Calculated properties

Crystal & Symmetry & Method & Result \\
\hline
Ba$_2$SrGa$_2$As$_4$ & C2/m, monoclinic & r2SCAN+rVV10 & single-axis rms displacement u$_{rms}$ (Ba, 0 K) 0.042 angstrom; single-axis rms displacement u$_{rms}$ (Sr, 0 K) 0.043 angstrom; single-axis rms displacement u$_{rms}$ (Ga, 0 K) 0.045 angstrom; single-axis rms displacement u$_{rms}$ (As, 0 K) 0.044 angstrom \\
NaCo(SO4)F·2H2O & No. 11 & r2SCAN+U & single-axis rms displacement u$_{rms}$ (Na, 0 K) 0.076 angstrom; single-axis rms displacement u$_{rms}$ (Co, 0 K) 0.044 angstrom; single-axis rms displacement u$_{rms}$ (H, 0 K) 0.139 angstrom; single-axis rms displacement u$_{rms}$ (S, 0 K) 0.045 angstrom; single-axis rms displacement u$_{rms}$ (O, 0 K) 0.068 angstrom; single-axis rms displacement u$_{rms}$ (F, 0 K) 0.065 angstrom \\
Sr$_2$CoGe$_2$O$_7$ & P$\bar{4}$2$_1$m, tetragonal & r2SCAN+U & single-axis rms displacement u$_{rms}$ (Sr, 0 K) 0.044 angstrom; single-axis rms displacement u$_{rms}$ (Co, 0 K) 0.043 angstrom; single-axis rms displacement u$_{rms}$ (Ge, 0 K) 0.038 angstrom; single-axis rms displacement u$_{rms}$ (O, 0 K) 0.063 angstrom \\
PbBrCl & Pnma, orthorhombic & r2SCAN+rVV10 & single-axis rms displacement u$_{rms}$ (Pb, 0 K) 0.044 angstrom; single-axis rms displacement u$_{rms}$ (Br, 0 K) 0.052 angstrom; single-axis rms displacement u$_{rms}$ (Cl, 0 K) 0.059 angstrom \\
Ag$_2$HfF$_6$ & P$\bar{6}$2m, hexagonal & DFT (r2SCAN) & single-axis rms displacement u$_{rms}$ (Ag, 0 K) 0.047 angstrom; single-axis rms displacement u$_{rms}$ (Hf, 0 K) 0.030 angstrom; single-axis rms displacement u$_{rms}$ (F, 0 K) 0.062 angstrom \\
Na$_2$Zn(SeO$_4$)$_2$·2H$_2$O & P$\bar{1}$, triclinic & DFT (r2SCAN) & single-axis rms displacement u$_{rms}$ (Na, 0 K) 0.074 angstrom; single-axis rms displacement u$_{rms}$ (Zn, 0 K) 0.047 angstrom; single-axis rms displacement u$_{rms}$ (H, 0 K) 0.133 angstrom; single-axis rms displacement u$_{rms}$ (Se, 0 K) 0.038 angstrom; single-axis rms displacement u$_{rms}$ (O, 0 K) 0.065 angstrom \\
MgSb & Pbca, orthorhombic & r2SCAN+rVV10 & single-axis rms displacement u$_{rms}$ (Mg, 0 K) 0.065 angstrom; single-axis rms displacement u$_{rms}$ (Sb, 0 K) 0.043 angstrom \\
Ba2CaB6O12 & R-3c & DFT (r2SCAN) & single-axis rms displacement u$_{rms}$ (Ba, 0 K) 0.039 angstrom; single-axis rms displacement u$_{rms}$ (Ca, 0 K) 0.048 angstrom; single-axis rms displacement u$_{rms}$ (B, 0 K) 0.057 angstrom; single-axis rms displacement u$_{rms}$ (O, 0 K) 0.064 angstrom \\
YTe$_3$ & Cmcm, orthorhombic & r2SCAN+rVV10 & single-axis rms displacement u$_{rms}$ (Y, 0 K) 0.042 angstrom; single-axis rms displacement u$_{rms}$ (Te, 0 K) 0.039 angstrom \\
La$_3$AlCrS$_7$ & P2$_1$, monoclinic & DFT (r2SCAN) & single-axis rms displacement u$_{rms}$ (La, 0 K) 0.038 angstrom; single-axis rms displacement u$_{rms}$ (Al, 0 K) 0.051 angstrom; single-axis rms displacement u$_{rms}$ (Cr, 0 K) 0.049 angstrom; single-axis rms displacement u$_{rms}$ (S, 0 K) 0.053 angstrom \\
Al2GaInO6 & C2/c & DFT (r2SCAN) & single-axis rms displacement u$_{rms}$ (In, 0 K) 0.036 angstrom; single-axis rms displacement u$_{rms}$ (Ga, 0 K) 0.038 angstrom; single-axis rms displacement u$_{rms}$ (Al, 0 K) 0.043 angstrom; single-axis rms displacement u$_{rms}$ (O, 0 K) 0.054 angstrom \\
CdSeO4·H2O & P21/c & DFT (r2SCAN) & single-axis rms displacement u$_{rms}$ (Cd, 0 K) 0.043 angstrom; single-axis rms displacement u$_{rms}$ (H, 0 K) 0.132 angstrom; single-axis rms displacement u$_{rms}$ (Se, 0 K) 0.039 angstrom; single-axis rms displacement u$_{rms}$ (O, 0 K) 0.066 angstrom \\
MnIn2F6 & P-1 & r2SCAN+U & single-axis rms displacement u$_{rms}$ (Mn, 0 K) 0.047 angstrom; single-axis rms displacement u$_{rms}$ (In, 0 K) 0.040 angstrom; single-axis rms displacement u$_{rms}$ (F, 0 K) 0.067 angstrom \\
K2(OH)Br & P21/m & DFT (r2SCAN) & single-axis rms displacement u$_{rms}$ (K, 0 K) 0.066 angstrom; single-axis rms displacement u$_{rms}$ (O, 0 K) 0.077 angstrom; single-axis rms displacement u$_{rms}$ (H, 0 K) 0.158 angstrom; single-axis rms displacement u$_{rms}$ (Br, 0 K) 0.057 angstrom \\
CsIO$_4$ & Pnma, orthorhombic & DFT (r2SCAN) & single-axis rms displacement u$_{rms}$ (Cs, 0 K) 0.052 angstrom; single-axis rms displacement u$_{rms}$ (I, 0 K) 0.046 angstrom; single-axis rms displacement u$_{rms}$ (O, 0 K) 0.086 angstrom \\
Bi$_2$SeS$_2$ & R$\bar{3}$m, rhombohedral & r2SCAN+rVV10 & single-axis rms displacement u$_{rms}$ (Bi, 0 K) 0.037 angstrom; single-axis rms displacement u$_{rms}$ (Se, 0 K) 0.046 angstrom; single-axis rms displacement u$_{rms}$ (S, 0 K) 0.056 angstrom \\
double perovskite Nd$_2$MgTiO$_6$ & - & DFT (r2SCAN) & single-axis rms displacement u$_{rms}$ (Nd, 0 K) 0.033 angstrom; single-axis rms displacement u$_{rms}$ (Mg, 0 K) 0.047 angstrom; single-axis rms displacement u$_{rms}$ (Ti, 0 K) 0.037 angstrom; single-axis rms displacement u$_{rms}$ (O, 0 K) 0.055 angstrom \\
Cu$_2$(PO$_4$)(OH) & P2$_1$/c, monoclinic & DFT (r2SCAN) & single-axis rms displacement u$_{rms}$ (Cu, 0 K) 0.046 angstrom; single-axis rms displacement u$_{rms}$ (H, 0 K) 0.132 angstrom; single-axis rms displacement u$_{rms}$ (P, 0 K) 0.040 angstrom; single-axis rms displacement u$_{rms}$ (O, 0 K) 0.060 angstrom \\
NiFeGaO4 & Imma & r2SCAN+U & single-axis rms displacement u$_{rms}$ (Ni, 0 K) 0.037 angstrom; single-axis rms displacement u$_{rms}$ (Fe, 0 K) 0.037 angstrom; single-axis rms displacement u$_{rms}$ (Ga, 0 K) 0.036 angstrom; single-axis rms displacement u$_{rms}$ (O, 0 K) 0.051 angstrom \\
HfO2 & Pmn21 & DFT (r2SCAN) & single-axis rms displacement u$_{rms}$ (Hf, 0 K) 0.027 angstrom; single-axis rms displacement u$_{rms}$ (O, 0 K) 0.052 angstrom \\
beta-W & - & DFT (r2SCAN) & single-axis rms displacement u$_{rms}$ (W, 0 K) 0.026 angstrom \\
GdCuO$_2$ & P6$_3$/mmc, hexagonal & DFT (r2SCAN) & single-axis rms displacement u$_{rms}$ (Gd, 0 K) 0.034 angstrom; single-axis rms displacement u$_{rms}$ (Cu, 0 K) 0.050 angstrom; single-axis rms displacement u$_{rms}$ (O, 0 K) 0.056 angstrom \\
Ag$_2$HgGeTe$_3$S & Cm, monoclinic & r2SCAN+rVV10 & single-axis rms displacement u$_{rms}$ (Ag, 0 K) 0.057 angstrom; single-axis rms displacement u$_{rms}$ (Hg, 0 K) 0.050 angstrom; single-axis rms displacement u$_{rms}$ (Ge, 0 K) 0.045 angstrom; single-axis rms displacement u$_{rms}$ (Te, 0 K) 0.044 angstrom; single-axis rms displacement u$_{rms}$ (S, 0 K) 0.056 angstrom \\
HgO2 & C2/m & r2SCAN+rVV10 & single-axis rms displacement u$_{rms}$ (Hg, 0 K) 0.038 angstrom; single-axis rms displacement u$_{rms}$ (O, 0 K) 0.069 angstrom \\
Ca$_2$H$_3$Br & P$\bar{3}$m1, trigonal & DFT (r2SCAN) & single-axis rms displacement u$_{rms}$ (Ca, 0 K) 0.054 angstrom; single-axis rms displacement u$_{rms}$ (H, 0 K) 0.148 angstrom; single-axis rms displacement u$_{rms}$ (Br, 0 K) 0.048 angstrom \\
Mg2Cd3TeS4 & I-4m2 & r2SCAN+rVV10 & single-axis rms displacement u$_{rms}$ (Mg, 0 K) 0.060 angstrom; single-axis rms displacement u$_{rms}$ (Cd, 0 K) 0.047 angstrom; single-axis rms displacement u$_{rms}$ (Te, 0 K) 0.043 angstrom; single-axis rms displacement u$_{rms}$ (S, 0 K) 0.054 angstrom \\
CuSeO$_4$ & P2$_1$/m, monoclinic & DFT (r2SCAN) & single-axis rms displacement u$_{rms}$ (Cu, 0 K) 0.044 angstrom; single-axis rms displacement u$_{rms}$ (Se, 0 K) 0.036 angstrom; single-axis rms displacement u$_{rms}$ (O, 0 K) 0.061 angstrom \\
BiInS$_2$ & R$\bar{3}$m, rhombohedral & r2SCAN+rVV10 & single-axis rms displacement u$_{rms}$ (Bi, 0 K) 0.038 angstrom; single-axis rms displacement u$_{rms}$ (In, 0 K) 0.051 angstrom; single-axis rms displacement u$_{rms}$ (S, 0 K) 0.059 angstrom \\
Ca$_2$PtAlO$_6$ & P2$_1$/c, monoclinic & DFT (r2SCAN) & single-axis rms displacement u$_{rms}$ (Ca, 0 K) 0.047 angstrom; single-axis rms displacement u$_{rms}$ (Pt, 0 K) 0.024 angstrom; single-axis rms displacement u$_{rms}$ (Al, 0 K) 0.044 angstrom; single-axis rms displacement u$_{rms}$ (O, 0 K) 0.054 angstrom \\
La$_6$UO$_{12}$ & R$\bar{3}$, rhombohedral & DFT (r2SCAN) & single-axis rms displacement u$_{rms}$ (La, 0 K) 0.032 angstrom; single-axis rms displacement u$_{rms}$ (U, 0 K) 0.025 angstrom; single-axis rms displacement u$_{rms}$ (O, 0 K) 0.060 angstrom \\
double perovskite NaNd$_2$IrO$_6$ & - & DFT (r2SCAN) & single-axis rms displacement u$_{rms}$ (Na, 0 K) 0.055 angstrom; single-axis rms displacement u$_{rms}$ (Nd, 0 K) 0.034 angstrom; single-axis rms displacement u$_{rms}$ (Ir, 0 K) 0.026 angstrom; single-axis rms displacement u$_{rms}$ (O, 0 K) 0.057 angstrom \\
NiMn2O8 & P-3 & r2SCAN+U+rVV10 & single-axis rms displacement u$_{rms}$ (Ni, 0 K) 0.043 angstrom; single-axis rms displacement u$_{rms}$ (Mn, 0 K) 0.041 angstrom; single-axis rms displacement u$_{rms}$ (O, 0 K) 0.066 angstrom \\